- β-gallia, Cr_Ga, 6-fold O-coordinated Ga site, mean distance 2.00 Å, total magnetic moment 2 μB for q = +1 and 3 μB for q = 0: DD-r2SCAN (remark: such values missed their lab check) vertical transition energy for radiative electron capture, initial charge state +1 3.00 eV, vertical photoionisation energy for electron release from charge state 0 5.05 eV
- indium gallium zinc oxide (ZnInGaO4) [R3m, #160], Si_Ga, ordered structure, +1 charge state, defect concentration 1×10²⁰ cm⁻³, electron-phonon scattering neglected: HSE06 (partly with r2SCAN force constants) + T-matrix and Boltzmann transport (remark: the same calculation in r2SCAN missed its lab check on dopants that give free carriers; the real, disordered material conducts heat much less well) avg. phonon-defect scattering rate (ΔM only, f = 0.5 THz) 0.0019 ns⁻¹, avg. phonon-defect scattering rate (ΔM only, f = 1 THz) 0.028 ns⁻¹, avg. phonon-defect scattering rate (ΔM only, f = 1.5 THz) 0.14 ns⁻¹, avg. phonon-defect scattering rate (ΔM only, f = 2 THz) 0.40 ns⁻¹, avg. phonon-defect scattering rate (ΔM only, f = 3 THz) 0.61 ns⁻¹, avg. phonon-defect scattering rate (ΔM only, f = 4 THz) 2.7 ns⁻¹
- α-quartz silicon dioxide [P3_221, #154], C_O, charge +1, spin 1/2, about C1 symmetry, nucleus: Si with 3 O at 1.61 to 1.64 Å and 1 C at 1.85 Å, 1.85 Å from the atom with the most spin: PBEsol on HSE06 geometries (remark: this charge is never the stable one; the isotropic part lacks core polarization) isotropic part of the ²⁹Si hyperfine tensor 24.7 MHz, anisotropic ²⁹Si hyperfine constant b (A∥ = a + 2b) -2.64 MHz
- the reaction CF2C(O)CHC(CF3)O* → CF3C(O)CHC(CF)O* + F* on Ru(0001): optB88-vdW//rev-vdW-DF2 (remark: not checked against measurements) reaction energy at infinite separation of the adsorbed species -0.49 eV
- monoclinic (P21/c) Hf0.5Zr0.5O2 where Al and Sc occupy 3.12% and 3.12% of the cation sites and compensating vacancies occupy 1.56% of the O sites, zero stress, one Hf15Zr15AlScO63 special quasirandom structure (SQS): r2SCAN+rVV10 density ρ 7.728 g/cm³, effective polar phonon wavenumber 347 1/cm
- Si(100)-(2×1) passivated with one H per dimer atom (two per dimer), etch step (*Si)2Si(OH)2 + H2O(g) → (*Si)Si(OH)3 + *SiH (H2O breaking the Si-Si back bond; once the site has reacted with 1 H2O), 1.18 nm^2 surface supercell: r2SCAN+rVV10 (remark: not checked against measurements) adsorption energy of the reactant in the initial state, negative when bound -0.50 eV, reaction energy referenced to the separated reactants -0.91 eV
- aluminum arsenide (AlAs) [F-43m, #216], under [100] uniaxial tensile stress: RPBE true tensile stress at 15% strain 12.5 GPa, true tensile stress at 17.5% strain 14.5 GPa, true tensile stress at 20% strain 16.3 GPa, true tensile stress at 22.5% strain 18.0 GPa, true tensile stress at 25% strain 19.3 GPa, true tensile stress at 27.5% strain 20.3 GPa
- the reaction cyclo[CCCCHCHCH]* → CCHCHCHCC* on Rh(211): optB88-vdW//rev-vdW-DF2 (remark: not checked against measurements) reaction energy at infinite separation of the adsorbed species -0.44 eV